{"compound": "cleavage of the Si-Si linkage in the Si cluster model SiH3-SiH3 by aqueous F⁻", "system": "6 additional explicit H₂O, etchant at 1 mol L⁻¹, associative reaction path", "method": "ωB97M-V/SMD//B3LYP-D4", "remark": "this method missed its lab check; no saddle was found, so a constrained structure stands in for it", "relative Gibbs energy of TS2 (Si-Si cleavage, 25 °C, separated reactants = 0) [kJ mol⁻¹]": 80.4, "G_rel of the 3rd TS (Si-O bond-forming step, T = 25 °C, zero at separated reactants) [kJ mol⁻¹]": 78.6}
{"compound": "ordered Hf0.5Zr0.5O2", "space_group": "No. 7", "system": "defect pair of a vacant O site and Al on the Zr site, polar orthorhombic phase, Hf and Zr in alternate (001) planes, charge 0, spin 1/2, on the O site with 2 Hf and 2 Zr at a mean 2.19 Å, about C1 symmetry, nucleus: O with 2 Hf at 2.11 to 2.19 Å and 2 Zr at 2.19 to 2.36 Å, 4.11 Å from the atom with the most spin", "method": "HSE06 hybrid DFT", "¹⁷O principal hyperfine coupling constant (smallest in magnitude) [MHz]": -4.82, "¹⁷O principal hyperfine coupling constant (middle by magnitude) [MHz]": -4.97, "¹⁷O A-tensor eigenvalue of largest magnitude [MHz]": -13.4, "core spin-polarisation contribution to A_iso(¹⁷O) [MHz]": 1.55}
{"compound": "monoclinic HfO2(010) between Mo(110) electrodes with 5.6 more O per nm²", "system": "Hf atom (bonded to 6 O at 2.02 to 2.21 Å and 1 H at 2.15 Å; bonded to the added H; 3.2 Å into the monoclinic HfO2(010) from the electrode's outer plane) at H on O's site (1.8 Å into the monoclinic HfO2(010) from the electrode's outer plane) in a stack", "method": "LAK ΔSCF on r2SCAN geometries", "remark": "atoms' shifts narrowly missed their lab check; one small model of the interface; a final state screened by an electron from the metal, up to 1 eV under the poorly screened one; the shift's zero is unsure by a few tenths of an eV; the frozen core made Hf's shifts 21% too large in test molecules", "Hf 4f core-level binding-energy shift ΔE_B from the mean peak position 3 to 5.5 Å from the metal in monoclinic HfO2(010) with the defect absent [eV]": -0.35}
{"compound": "monoclinic O2Zr", "system": "defect pair of a vacant O site and Nb on the Zr site, charge +2, spin 1/2, on the O site with 3 Zr at a mean 2.09 Å, about C1 symmetry, nucleus: Zr with 7 O at 2.05 to 2.28 Å, 3.4 Å from the atom with the most spin", "method": "PBEsol on HSE06 geometries", "remark": "hardly checked against measurements for such a metal; the isotropic part lacks core polarization", "axial hyperfine parameter b of ⁹¹Zr (defined by A∥ = a + 2b) [MHz]": -0.96}
{"compound": "gas-phase ligand exchange Ir(EtCp)(CO)2 + AlCl3 → IrCl(CO)2 + Al(EtCp)Cl2", "method": "ωB97X-D3(BJ)", "length of the reacting Ir–C bond in the first reactant [Å]": 2.23, "Mayer bond order in reactant 1 of the Ir–C bond involved in the reaction": 1.79, "Hirshfeld partial charge on the Ir atom of the first reactant [e]": 0.04, "r(Al-Cl) for the reacting bond of reactant 2 [Å]": 2.07, "Mayer bond order of the reacting Al-Cl bond in the second reactant": 1.27, "q_Hirshfeld(Al) in reactant 2 [e]": 0.54}
{"compound": "AlN in the NaCl (B1) structure containing 8.33% beryllium and 8.33% hafnium on the metal sites", "system": "cell and ions relaxed to zero stress, single Al40Be4Hf4N48 SQS cell", "method": "r2SCAN meta-GGA", "remark": "the same calculation in r2SCAN+rVV10 missed its lab check", "ΔE vs. wurtzite (B4) [meV per formula unit]": 303.7}
{"compound": "Ni2Al3", "space_group": "P-3m1", "system": "Cr migration by the vacancy mechanism, on Al's site, paired with a vacancy of Al", "method": "optB86b-vdW on r2SCAN geometries", "remark": "the same calculation in r2SCAN missed its lab check; an upper bound", "diffusion activation energy at constant vacancy concentration [eV]": 0.55}
{"compound": "cleavage of the ring–SiCl2 bond in cyclo[C(CH3)(SiCl2)CHCHCHCH]*, giving (MeCp)* and SiCl2*, on the (210) face of HfSi terminated by Si (axes b < c < a)", "method": "harmonic transition-state theory on rev-vdW-DF2", "remark": "this method missed its lab check on barriers", "log10(k_f/s⁻¹) at 200 °C": 9.6, "log10(k_f/s⁻¹) at 300 °C": 10.5, "log10(k_f/s⁻¹) at 400 °C": 11.1, "log₁₀(k_−1/s⁻¹), reverse step, per site with θ = 1 for each reacting adsorbate, T = 300 °C": 4.3}
{"compound": "elementary step AlH(CH3)2* → AlH(CH3)* + CH3* over the Al termination of RuAl(100) in the presence of preadsorbed chlorine (5.6 atoms/nm²)", "system": "surface cell area 1.07 nm²", "method": "harmonic transition-state theory on r2SCAN+rVV10//rev-vdW-DF2", "remark": "the same calculation in rev-vdW-DF2 missed its lab check on clean surfaces' barriers; the barrier may be too high, as the path starts above the reactants' lowest state; the search may have missed a lower arrangement of the layer; no saddle was found on the path", "log10(k_f/s⁻¹) at 200 °C": 3.7, "log10(k_f/s⁻¹) at 300 °C": 5.6, "log10(k_f/s⁻¹) at 400 °C": 6.9, "log₁₀(k_−1/s⁻¹), reverse step, per site with θ = 1 for each reacting adsorbate, T = 300 °C": 6.6, "log10 of the reactive sticking probability at 300 °C, assuming no blocking by the layer": 0.0}
{"compound": "amorphous In2O3 (a-In2O3)", "system": "O atom (bonded to 3 In; 2.86 Å from the defect) at an O vacancy holding two H (charge +2; as one H on metal and a hydroxyl; the missing O was bonded to 4 In; nearest metals In at 2.1 Å, In at 2.1 Å, In at 2.4 Å, In at 2.6 Å and In at 3.5 Å)", "method": "HSE06 on r2SCAN geometries", "remark": "such values missed their lab check; a learned potential made the glass", "C_Q(¹⁷O) [MHz]": -5.54}
{"compound": "amorphous In-Ga-Zn oxide (In:Ga:Zn = 2:1:3)", "system": "H atom (neighbours Zn at 1.73 Å (which has 3 O), In at 2.41 Å (5 O); nearest O at 2.80 and 2.81 Å) at an O vacancy holding one H (charge +1; as H on metal; the missing O was bonded to 2 In and 2 Zn; nearest metals Zn at 2.0 Å, In at 2.3 Å, In at 2.3 Å, Zn at 3.0 Å and Zn at 3.1 Å)", "method": "HSE06 on r2SCAN geometries", "remark": "such values missed their lab check, which had only other elements; a learned potential made the glass", "²H NMR quadrupolar coupling parameter C_Q [MHz]": 0.042, "quadrupolar asymmetry parameter η_Q": 0.19}
{"compound": "wurtzite GaN", "space_group": "P63mc", "system": "Mn on Ga's site next to interstitial H, charge 0, spin 5/2, about C3v symmetry, nucleus: N with 4 Ga at 1.99 to 2.00 Å and 1 Mn at 2.46 Å, 2.46 Å from the atom with the most spin", "method": "PBEsol on HSE06 geometries", "a_iso(¹⁴N) [MHz]": 5.99, "axial part b of the ¹⁴N hyperfine interaction (A∥ = a_iso + 2b) [MHz]": 0.53, "C_Q(¹⁴N) [MHz]": 0.43, "net spin within the atom's Voronoi cell [electrons]": 0.083}
{"compound": "hafnium oxide HfO2", "space_group": "No. 29", "system": "defect pair of H at an interstitial site and Y on the Hf site, energetically preferred configuration in each charge state", "method": "HSE06 hybrid DFT", "remark": "not checked against measurements", "lowest principal elastic dipole moment at charge 0 (positive sign: defect expands the lattice) [eV]": 7.9, "intermediate eigenvalue of the elastic dipole tensor in charge state 0 (positive for lattice expansion) [eV]": 11.7, "maximum eigenvalue of the elastic dipole tensor P_ij for q = 0 (positive = expansive) [eV]": 13.3}
{"compound": "cyclo[C(CH3)N(CH3)SiHN(CH3)] adsorbed on Ni(111)", "method": "rev-vdW-DF2", "remark": "some starts fell apart, so it may be short-lived", "Bader charge on the adsorbate (net) [e]": 0.23, "adsorption-induced work function change at a coverage of one adsorbate per 0.85 nm² [eV]": -1.68, "wavenumber of the stiffest harmonic adsorbate mode [cm⁻¹]": 3027}
{"compound": "zinc oxide ZnO", "system": "defect pair of a vacant O site and In on the Zn site, N↑ − N↓ equivalent to 1 μB at q = +2 and 0 μB at q = +1", "method": "DD-r2SCAN", "remark": "one charge is never the lowest (negative U); the pair isn't bound at some charges; such values missed their lab check", "energy released on relaxing charge state +2 from the equilibrium geometry of charge state +1 to its own [eV]": 0.94, "S (q = +2, from the q = +1 geometry)": 52, "effective phonon energy ħΩ in charge state +2, along the +2/+1 configuration coordinate [meV]": 15, "energy released on relaxing charge state +1 from the equilibrium geometry of charge state +2 to its own [eV]": 1.01, "S (q = +1, from the q = +2 geometry)": 46, "effective phonon energy ħΩ in charge state +1, along the +2/+1 configuration coordinate [meV]": 19}
{"compound": "slab of Pca2_1 Hf0.5Zr0.5O2(111) in contact on both sides with the (111) surface of short-circuited rhodium electrodes", "system": "6 cation planes thick, ordered alloy, fcc Rh strained to fit the film, abrupt single-domain model, polarization counted from cubic fluorite, with 1/2 O added and 1/2 H added for each outermost cation at its top interface, at the top electrode", "method": "TASK on r2SCAN+rVV10 geometries", "remark": "the same calculation in r2SCAN+rVV10 missed its lab check; includes any change in the interface's bonding", "n-type Schottky barrier for P away from the electrode relative to P toward it [eV]": -0.30}
{"compound": "interstitial H in the subsurface of Al-terminated θ-CuAl2(001)", "system": "energetically most favourable site 2.15–5 Å into the slab, at 1.4 H atoms per square nanometre", "method": "rev-vdW-DF2", "H height above the topmost atoms of the clean surface [Å]": -5.17, "d_min(H–Al) [Å]": 1.68, "Bader effective charge of H [e]": -0.92}
{"compound": "rhombohedral BaTiO3", "space_group": "R3m", "system": "Ta on Ti's site, in the growth that favours it most, with chemical potentials relative to the elements of 0 eV for Ta and -0.67 eV for Ti", "method": "r2SCAN with HSE06 band edges", "remark": "not checked against measurements", "formation energy in the +1 charge state with the Fermi level at the valence band maximum [eV]": -3.43, "defect formation energy E^f for a mid-gap Fermi level [eV]": -1.45}
{"compound": "Nb cluster with 5 atoms on Ta(110)", "system": "lowest-energy geometry found, no chemical reaction with the support", "method": "DFT (PBEsol)", "remark": "the same calculation in r2SCAN+rVV10 missed its lab check; the program warned about an electronic state", "per-atom atomization energy of the supported cluster, to free atoms and the bare surface [eV]": 7.23}
{"compound": "COOH adsorbed on Mo(110) precovered with 3.6 PF3 per nm²", "system": "1.12 nm² cell", "method": "optB88-vdW//rev-vdW-DF2", "remark": "the same calculation in rev-vdW-DF2 missed its lab check on clean surfaces", "formation energy relative to H2O(g), CH4(g) and H2(g) [eV]": 0.28, "change in adsorption energy relative to the clean surface (positive = weaker binding) [eV]": -0.23}
{"compound": "amorphous Ta2O5 with 4.7 OH groups/nm²", "system": "surface Ta atom (bonded to 6 O, and to O of the adsorbate; 3.7 Å below the adsorbate-free surface's top heavy atom) beside the adsorbed product of the step O-Hf(C5H5)(NMe2)2* + H2O → O-Hf(C5H5)(NMe2)(OH)* + HNMe2 (earlier: HfCp(NMe2)3 binds at O-H and loses NMe2 as HNMe2), areal coverage of 0.79 per square nanometer", "method": "r2SCAN+rVV10", "remark": "one small patch, and a learned potential made the glass; the surface is metastable, as it has a lower form; the product may have lower forms", "shortest Ta–O bond length [Å]": 1.84, "max. Ta-O bond distance [Å]": 2.32, "Ta–O bond length to the adsorbate [Å]": 2.21}
{"compound": "aluminum arsenide AlAs", "space_group": "No. 216", "system": "shear plane (111), shear direction [-1-12], remaining stresses zero", "method": "r2SCAN meta-GGA", "remark": "past the first instability in r2SCAN", "elastic strain energy per atom at a shear strain of 31.5% [meV/atom]": 307.3, "elastic strain energy per atom at a shear strain of 35% [meV/atom]": 369.2}
{"compound": "amorphous In-Ga-Zn oxide (In:Ga:Zn = 2:1:2)", "system": "Zn atom (with a share of the trapped electrons; neighbours O at 1.95, 2.01 and 2.07 Å; nearest metal Ga at 2.41 Å; 1.89 Å from the defect) at an O vacancy holding one H (charge -1; as H on metal; the missing O was bonded to 1 In, 1 Ga and 1 Zn; nearest metals Ga at 1.8 Å, Zn at 1.9 Å, Zn at 2.5 Å, In at 2.7 Å and Ga at 3.6 Å)", "method": "r2SCAN meta-GGA", "remark": "not checked against measurements; a learned potential made the glass; it may ionize in a larger cell; metals trap two of the electrons, and in HSE06 such forms are almost never as stable as charge +1; without the cell's charged background, about 0.2 eV higher per unit of positive charge; with the core hole its sign may differ", "Zn 1s binding energy shift in the initial-state approximation, relative to the Zn mean in the pristine film [eV]": 0.25, "initial-state ΔBE(Zn 1s) vs. the same atom without the defect [eV]": 0.18}
{"compound": "reaction Si2H6* → 2 SiH3* on Si-terminated CoSi2(111) precovered with 6.3 CH2CHCH2 per nm²", "system": "surface cell area 1.12 nm²", "method": "harmonic transition-state theory on rev-vdW-DF2", "remark": "this method missed its lab check on clean surfaces' barriers; the surface itself rearranges; the layer rearranges into a higher form than its reference, and a lower one may exist; the search may have missed a lower arrangement of the layer; no saddle, and the path may rise further", "log₁₀(k_−1/s⁻¹), reverse step, per site with θ = 1 for each reacting adsorbate, T = 300 °C": 1.6}